Calculated properties

formula; space group; system; method; remark; result
(112̄0)-oriented trigonal Rb₃HCl₂ surface; P3̄m1; 9.0 Å thick film; mBEEF; -; ionization potential 4.15 eV
ScAgSn; P63mc; (10-10) surface, 3.9 Å film; TASK; -; near-Fermi-level density of states (DOS, window half-width ≈ 0.2 eV) 0.519 states/eV per atom
monoclinic ordered Mg₀.₅Hg₀.₅Se₀.₁₂₅S₀.₁₂₅Te₀.₇₅; Cm; -; DFT-HSE06; -; calculated band gap 0.35 eV
(112̄0)-oriented rhombohedral Pt₂AgB surface; R3m; 7.6 Å thick film; DFT-r2SCAN; -; "average distance from each atom to its closest neighbor 2.245 Å; slab thickness between the outermost nuclei 6.433 Å; separation of the closest pair of atoms 1.979 Å"
trigonal ScPbIO₆; P312; -; DFT-r2SCAN; doubtful; formation energy -1.66 eV atom⁻¹
hexagonal NiCu₁₅; P6̄m2; neutral Oᵢ defect, copper-rich, 48 atoms/cell; SOGGA11; doubtful: it includes the strain energy of another functional's geometry; defect formation enthalpy ΔH_f 1.40 eV
monoclinic Ba₂Au₆Tl₃In₃; Pm; -; DFT-r2SCAN; -; incompressibility 57 GPa
monoclinic YTaSe₄; C2/c; -; DFT-HSE06; -; calculated band gap 0.62 eV
(001)-oriented tetragonal MgCo₄Ge₆ surface; I4̄2m; 4.3 Å thick film; DFT (LDA); -; near-Fermi-level density of states (DOS, window half-width ≈ 0.2 eV) 0.931 states/eV per atom
monoclinic Ag₃Br₂Cl₃; Cm; -; DFT-PBEsol; -; formation energy -0.42 eV atom⁻¹
PtPdTe4; C2/m; -; DFT-HSE06; doubtful: it includes the strain energy of another functional's geometry; formation energy -0.45 eV atom⁻¹
(100)-oriented monoclinic ordered GaP₀.₆As₀.₄ surface; C2; 17.5 Å thick film; DFT (LDA); doubtful: it includes the strain energy of another functional's geometry; γ_surf 1.30 J/m^2
(010)-oriented orthorhombic Ru₃NiAl₆ surface; Amm2; 6.5 Å thick film; DFT (LDA); -; work function φ 4.71 eV
Pb8Te; I4/mmm; -; DFT-HSE06; -; calculated band gap 0.00 eV
orthorhombic CoNi₂Cu₃Al₆; Cmmm; Fe_Ni defect, substituted fraction x = 1/4; DFT-PBEsol; -; "near-Fermi-level density of states (DOS, window half-width ≈ 0.4 eV) 0.386 states/eV per atom; spin polarization ratio near the Fermi energy -3.36 %"
(100)-oriented tetragonal Ba₂AgSbO₆ surface; I4/m; 5.6 Å thick film; r2SCAN+D4; -; CBM depth below vacuum 5.21 eV
rhombohedral PbSnSSe; R3m; -; r2SCAN+rVV10; -; mean atomic volume 26.5 Å^3/atom
LaC8; P6/mmm; -; DFT-PBEsol; -; "elastic modulus C33 201.3 GPa; elastic modulus C44 19.99 GPa; ν_VRH 0.264"
tetragonal Pt₅GaBi; P4/mmm; Ag_Bi defect, substituted fraction x = 1/4; DFT-PBEsol; -; near-Fermi-level density of states (DOS, window half-width ≈ 0.4 eV) 0.537 states/eV per atom
VRhSb; F-43m; (110) surface, 4.2 Å film; DFT-r2SCAN; -; magnetization M 0.49 μB/atom
Mg₂Zr₂Zn; -; (001)-oriented slab, around 10 Å in thickness, indices relative to the ordered structure's axes; DFT-r2SCAN; -; work function φ 2.91 eV
MgLaPdSi2; I-4m2; -; DFT (LDA); -; near-Fermi-level density of states (DOS, window half-width ≈ 0.2 eV) 0.259 states/eV per atom
monoclinic ordered Ga₂.₅Al₀.₅NP₂; Cm; neutral P_Ga defect (site 5 of 5), relative to the pure elements, supercell of 36 atoms; DFT-PBEsol; -; defect formation enthalpy ΔH_f 1.96 eV
triclinic Cu₂HgBr₃I; P1; Se_I defect, substituted fraction x = 1/5; DFT-r2SCAN; -; "net spin magnetisation per cell 0.923 μB; maximum spin magnetic moment on a single atom 0.184 μB"
Sn4SbP2; R-3m; (10-11) surface, 10.5 Å film; DFT-r2SCAN; -; near-Fermi-level density of states (DOS, window half-width ≈ 0.2 eV) 0.366 states/eV per atom
monoclinic ordered CuGaS₀.₅Te₁.₅; C2; Ag_Cu defect, substituted fraction x = 1/8; DFT-r2SCAN; -; "unit-cell edge length a 12.97 Å; lattice parameter b 5.910 Å; unit cell dimension c 5.882 Å; average nearest-neighbor distance at the 4-coordinate dopant site 2.678 Å; atomic volume change ΔΩ/Ω_0 1.579 %"
Zr2V3Ir; R-3m; -; optB88-vdW; -; calculated band gap 0.00 eV
(100)-oriented tetragonal Fe₂NiAs surface; I4/mmm; 7.0 Å thick film; DFT-HSE06; doubtful: it includes the strain energy of another functional's geometry; γ_surf 1.47 J/m^2
orthorhombic CsMg₂Cd₂As₃; Pmmm; Ag_Cd defect, substituted fraction x = 1/8; DFT (LDA); doubtful: it includes the strain energy of another functional's geometry; energy of substitution 0.75 eV
Ba3Zr2TaO9; P-3m1; F substituting for O (next to 2 Zr), 1 in 18; DFT-HSE06; -; near-Fermi-level density of states (DOS, window half-width ≈ 0.4 eV) 0.201 states/eV per atom
(110)-oriented tetragonal Ta₃W₄Cr surface; P4/mmm; 4.5 Å thick film; DFT-PBEsol; -; near-Fermi-level density of states (DOS, window half-width ≈ 0.2 eV) 1.349 states/eV per atom
B₂S₂O₉; -; atomically thin sheet; DFT-HSE06; -; CBM depth below vacuum 1.81 eV